Computed values

formula & symmetry & functional & remark & ΔE relative to P2/m [meV per atom] \\
\hline
SnSTe & P3m1 & HSE03+SOC & doubtful: it includes the strain energy of another functional's geometry & 48.70 \\